DFT results

ZrTiCr2Fe2 [Amm2], -3% biaxial strain in the (010) plane / DFT (PBE) / atomic volume: 13 Å³ per atom
Ti7NbC4 [R3m], +1.2% biaxial strain in the (10-10) plane / DFT (PBE) / atomic volume: 14 Å³ per atom